DFT results

r²SCAN run on cubic calcium metasilicate perovskite [Pm-3m], +2% uniaxial strain along [001], other dimensions held finished: frequency of the lowest Γ-point optical mode (negative values denote imaginary frequencies) = 208.9 cm⁻¹, average high-frequency dielectric constant = 3.559, mean long-wavelength refractive index = 1.887, birefringence n∥ − n⊥ relative to the optic axis = 0.008; vs measured: unstrained CaSiO3 (wollastonite, P-1): refractive index = 1.632 (at 589 nm, single listed value); unstrained CaSiO3 (wollastonite, triclinic, P-1): size of the birefringence = 0.014 (at 589 nm, natural mineral)